Simulation summary

Calculations on the point defect Mo_Al in AlN (charge 0, spin 1/2, about Cs symmetry, nucleus: N with 3 Al at 1.87 Å and 1 Mo at 2.22 Å, 2.22 Å from the atom with the most spin) with HSE (remark: the ground state is unsure) yield a ¹⁴N isotropic hyperfine coupling constant of -2.40 MHz, an axial part b of the ¹⁴N hyperfine interaction (A∥ = a_iso + 2b) of 1.28 MHz, a quadrupolar coupling constant CQ for nitrogen-14 of 0.89 MHz, an EFG asymmetry parameter η of 0.48, a Voronoi spin population of the atom of 0.019 electrons and a s contribution to the site's PAW-sphere spin magnetisation of -0.001 electrons.